Calculated properties

| compound | space group | functional | energy of mixing from Ni3Sn4 and Pd3Sn4 in the C2/m structure [meV/atom] |
|---|---|---|---|
| NiPd$_2$Sn$_4$ | P1, No. 1 | MACE-MPA-0 (machine-learned potential) | 10.72 |